Calculated properties

Compound	Symmetry	Case	Theory	Result	experimental value
tetra-auricupride (AuCu)	-	-	DFT-PBE	crystal density 14.42 g/cm3; E<sub>hull</sub> (compound itself excluded from the hull) -20 meV per atom; E<sub>coh</sub> 3.34 eV/atom; N(E<sub>F</sub>) 0.30 per eV per atom	AuCu (tetra-auricupride, P4/mmm): density 15.03 g/cm³
AlNb<sub>2</sub>Re	Fm-3m, #225	-	a learned potential, on a structure that the potential relaxed and DFT didn't	V<sub>MLIP</sub> (MLIP-relaxed geometry, not DFT-relaxed) 16.29 Å³ per atom; MLFF formation energy E<sub>form</sub> of the MLFF-optimised structure without DFT re-optimisation -0.153 eV/atom; ΔE<sub>MLIP</sub> vs. competing phases (MLIP-relaxed, not DFT-relaxed) 204 meV per atom	-
matlockite (ClFPb)	P4/nmm, #129	(001) facet	r²SCAN+rVV10	surface energy 0.28 J m-2	-
Cu<sub>2</sub>O:Mg (N_Mg = 10^18.5 cm⁻³, T<sub>growth</sub> = 850 °C, anion share = 1)	-	-	VASP (PBEsol)	acceptor transition level relative to the VBM 0.145 eV	-
Y3PdAg2In3	P-62m	-	DFT-r2SCAN	average volume per atom 22.6 Å³ per atom	-
Bi<sub>4</sub>NaTh	Cmcm, #63	(010) facet	r²SCAN+rVV10	surface energy 0.41 J m-2	-
Pt on Rh(111) at 100 Pa and 160 °C	-	-	RPBE	minimum energy change for swapping with a second-layer atom 0.44 eV; activation energy for O + H 0.83 eV; OH + H reaction barrier 0.23 eV	-
Br<sub>6</sub>Cu<sub>2</sub>Zr	C2, #5	-	DFT-HSE06	calculated direct band gap 2.86 eV	-
GeLaRh	Pnma, #62	(101) facet	DFT-r2SCAN	surface energy 0.80 J m-2	-
AlF<sub>6</sub>NaZn	Imma, #74	-	DFT-r2SCAN	magnetic moment 0.00 μB/atom	-
Yb	Fm-3m, #225	-	r²SCAN+rVV10	crystal density 8.45 g/cm3; E<sub>coh</sub> 2.24 eV/atom; N(E<sub>F</sub>) 0.702 per eV per atom	Yb (fcc, Fm-3m): density 6.977 g/cm³, cohesive energy 1.6 eV per atom
beta-MgO<sub>4</sub>S	-	-	DFT-r2SCAN	crystal density 2.95 g/cm3; E<sub>hull</sub> (compound itself excluded from the hull) 5 meV per atom; E<sub>coh</sub> 4.76 eV/atom	MgO4S (phase not stated): density 2.96 g/cm³, cohesive energy 2708.1 kJ/mol (298 K)
HfO<sub>6</sub>Rb<sub>2</sub>Te	Fm-3m, #225	-	DFT-r2SCAN	calculated energy gap 2.85 eV	-
Cl<sub>2</sub>F<sub>8</sub>Ra<sub>5</sub>	I4/mmm, #139	-	DFT-r2SCAN	average volume per atom 23.3 Å³ per atom	-
PbPtO2	Imma	-	DFT-HSE06	calculated direct band gap 0.67 eV	-
B<sub>2</sub>Ir	R-3m, #166	-	r²SCAN+rVV10	magnetic moment 0.00 μB/atom	-